When a surface Ru atom (bonded to 9 Ru, and to W of the adsorbate; 0.1 Å above the adsorbate-free surface's top heavy atom) beside reacted WCl6 (split into Cl4W (on Ru) and 2 × Cl (on Ru)) on clean Ru(0001) surface (coverage 0.99 per nm²) is calculated with RPBE ΔSCF on r²SCAN+rVV10 geometries (remark: its lab check passed, but had no case like this; other products may be lower), the Ru 3d5/2 core-level binding energy (CLBE, Fermi-level reference, aligned to one measured peak) is 279.90 eV and the Ru 3d5/2 core-level shift with respect to the substrate line is -0.10 eV.